Calculated properties

- gas-phase reaction Ru(MeCp)2 → Ru(cyclo[C(CH2)CHCHCHCH])(MeCp) + H: RPBE//PBE0-D3(BJ) (remark: not checked against measurements) enthalpy of reaction at 298 K 350.7 kJ mol⁻¹